Computed values

rev-vdW-DF2 predicts that ordered HfTe<sub>0.5</sub>Se<sub>0.5</sub> (space group Imma) (remark: doubtful: it includes the strain energy of another functional's geometry) has a mixing enthalpy with respect to P4/nmm HfTe and P4/nmm HfSe of 22.75 meV/atom.